Task: estimate the LDA result for a B1-MgO/B1-CaO (111) superlattice (alternating 2 and 2 cation layers, zero-stress cell, space group R3̄m, pseudocubic axes a ≤ b ≤ c, single domain, 0 K, constant strain) (remark: not checked against measurements; r2SCAN+rVV10 misses the rise in permittivity seen in real (Be,Mg)O films).
Answer: cross-plane relative permittivity εr between applied fields of ±1 MV/cm 12.9, induced dipole moment per unit volume perpendicular to the layers at 1 MV/cm 1.06 μC/cm² and energy-storage density W at E = 1 MV/cm (E ⊥ layers) 0.53 J/cm³

Task: estimate the RPBE//rev-vdW-DF2 result for the reaction CO* → C* + O* on Mo(110) precovered with 2.3 acac per nm² (1.75 nm² cell, acac: acetylacetonate) (remark: the layer has a lower arrangement that the search missed; the clean surface's cell may differ in width).
Answer: change in apparent activation energy relative to the clean surface, both measured from the gas phase 0.09 eV

Task: estimate the LAK on r2SCAN geometries result for cubic SiC (3C, F-43m) with 6.25% of the silicon atoms replaced by vanadium (3.0×10²¹ cm⁻³) (periodic impurity array (q = 0), undoped r2SCAN latt. params., site sym. -42m, w/o SOC) (remark: not checked against measurements; another form is close in energy, and other methods may prefer it).
Answer: electron–dopant coupling strength (RMS matrix element × cell volume, Δk = 1.44 Å⁻¹, 0.00 eV from the CB edge) 3 eV Å³

Task: estimate the r2SCAN result for an O atom (bonded to 2 In and 2 Zn; 3.42 Å from the defect) at an O vacancy with one H 2.5 Å away (charge -1; as H on metal; the missing O was bonded to 2 In and 2 Zn; the metals nearest to the vacant site are In at 1.6 Å, In at 1.9 Å, In at 2.5 Å, Zn at 2.5 Å and Zn at 2.8 Å) in amorphous indium gallium zinc oxide with an atomic ratio of In:Ga:Zn = 5:1:6 (remark: not checked against measurements; a learned potential made the glass; it may ionize in a larger cell; metals trap two of the electrons, and in HSE06 such forms are almost never as stable as charge +1; includes a lasting rearrangement of the glass; without the cell's charged background, about 0.2 eV higher per unit of positive charge; with the core hole its sign may differ).
Answer: ΔEB(O 1s, initial state) with respect to the pristine-film O average 0.10 eV and defect-induced initial-state shift in the O 1s binding energy of the same atom -0.05 eV

Task: estimate the rev-vdW-DF2 result for the band of the rock of CH3 bonded to N (the 2nd highest in wavenumber of 4 such; one mode per cell) at the reacting site after the step SiMe3(NMe2) → SiMe3* + NMe2* on bare Ge(100), with buckled dimers (p(2×2)) (1.3 nm² cell) (remark: not checked against measurements; the product may have lower forms).
Answer: surface-normal component of the infrared intensity per cell 2.4 km/mol

Task: estimate the RPBE on rescaled r2SCAN geometries result for a Cᵢ center in trigonal Nb₂N (space group P3̄1m) (competing low-energy geometry, C_N plus the kicked-out N in an off-lattice position, C coordination: 6 Nb + 1 N, d(C–nearest ideal N site) = 0.14 Å) (remark: not checked against measurements; the lowest interstitial has a host atom off its site, which may take a high barrier to reach).
Answer: E − E_min, E_min being r2SCAN's most stable C site (6 Nb neighbours, host N off its ideal sites), without zero-point correction 0.04 eV

Task: estimate the HSE06 result for interstitial H near the interface of amorphous HfO2 on amorphous SiO2 (0.1 Å into the amorphous HfO2 from interface 1, bonded to 1 O at charge +1, bonded to 1 Si at charge -1) (remark: one site in one model; the H stays a proton, with its electrons on the stack's own atoms).
Answer: net spin polarization N↑ − N↓ in charge state 0 1 Bohr magnetons, length of the shortest bond formed by the H atom, with O, charge state 0 0.995 Å, intrinsic atomic orbital (IAO) partial charge of H in charge state 0 0.38 e and Hirshfeld spin population of the most spin-polarized atom, Hf, charge state 0 0.30 Bohr magnetons

Task: estimate the rev-vdW-DF2 result for H abstraction from NH₃* forming NH₂* and H* on Rh(211) functionalized with 1.7 acac per nm² (1.78 nm² cell, acac: acetylacetonate).
Answer: dTS(N-H), breaking bond 1.43 Å, magnitude of the imaginary frequency at the transition state in the rigid-slab approximation 1101 cm-1, Bader charge on the adsorbate in the transition state (net) -0.04 e and change in forward activation energy on including zero-point energy -0.18 eV

Q: What does LDA give for Ca/Ta co-substituted Pca2₁ HfO₂ (Ca on 3.12% of cation sites, Ta on 6.25% of cation sites) (fully relaxed, single Hf₂₉Ta₂CaO₆₄ SQS)?
A: The average clamped static dielectric constant is 21.6, the εa at fixed strain (static, long axis) is 19.5, the strain-clamped static dielectric constant εbb is 24.1 and the κ along the polar axis c (static, fixed strain) is 21.2.

Task: estimate the r2SCAN ΔSCF result for a Zn atom (neighbours O at 2.08, 2.09, 2.10 and 2.20 Å; H at 1.70 Å; nearest metal Zn at 2.82 Å; 1.7 Å from the defect) at interstitial H (charge -1; as H on metal; nearest metals Zn at 1.7 Å, Zn at 1.8 Å, Zn at 2.8 Å, Zn at 3.1 Å and In at 3.5 Å) in indium zinc oxide (amorphous, 1 In per 1 Zn) (remark: not checked against measurements; a learned potential made the glass; usually not the lowest form at this charge; without the cell's charged background, about 0.2 eV higher per unit of positive charge).
Answer: ΔEB(Zn 2p) with respect to the pristine-film Zn average -0.08 eV

Task: estimate the HSE06 on r2SCAN+rVV10 geometries result for a slab model of the antipolar orthorhombic Pbca ZrO₂ (100) surface (free-standing, 6 cation layers) (indexed with a = 10.1 Å, b = 5.3 Å, c = 5.1 Å, coverage of 2 HCl per 27 Å² on each surface) (remark: not checked against measurements; the bare film is only metastable; sensitive to the arrangement of H).
Answer: ionisation potential shift relative to the clean slab (measured from the bulk valence band maximum, averaged over the two faces) 1.12 eV

Q: What does r2SCAN+rVV10 give for the band of the antisymmetric deformation of CH3 bonded to Si (4 modes per cell) at the reacting site after the step O-H* + SiMe3(NEt2) → O-SiMe2(NEt2)* + CH4 on hydroxylated α-cristobalite SiO₂(101) (single silanols, 4.9 OH/nm²) (A_cell = 1.6 nm²) (remark: such values missed their lab check in r2SCAN+rVV10; the product may have lower forms)?
A: The lowest harmonic frequency in the band is 1435 cm-1 and the maximum harmonic wavenumber among the band's modes is 1451 cm-1.

Task: estimate the r2SCAN-D4//ωB97X-D3(BJ) result for the gas-phase ligand exchange SiH3N(CH3)2 + SiH(CH3)3 → SiH4 + Si(CH3)3(N(CH3)2) (remark: not checked against measurements).
Answer: ΔrH(298 K) -12.5 kJ mol⁻¹

Task: estimate the HSE06 ΔSCF on r2SCAN+rVV10 geometries result for an O atom (bonded to C and Al, and to Si of the surface) of intact adsorbed AlMe2(OiPr) on bare β-Si3N4(0001) (coverage 0.67 per nm²) (remark: not checked against measurements; the surface is metastable, as it has a lower form; at best metastable, as a reacted form is lower).
Answer: O 1s BE shift (ref. O bound to C and Al in DMAI vapor) 2.38 eV

Task: estimate the r2SCAN ΔSCF result for the O atom (of those within 4 Å) whose 1s level changes most at an O vacancy (charge +2) in amorphous indium gallium zinc oxide with an atomic ratio of In:Ga:Zn = 5:1:3 (remark: not checked against measurements; a learned potential made the glass; some sites aren't minima in HSE06; some sites include a lasting rearrangement of the glass).
Answer: dispersion (1 s.d.) of oxygen 1s core-level shifts among 27 sites 0.40 eV

Task: estimate the rev-vdW-DF2 result for the reaction Al(EtCp)Cl2* → AlCl2* + (EtCp)* on Al-terminated Ni2Al3(10-11) (remark: this method missed its lab check).
Answer: Ea from the adsorbed reactant 0.46 eV and apparent activation energy relative to the gas-phase reactant -2.06 eV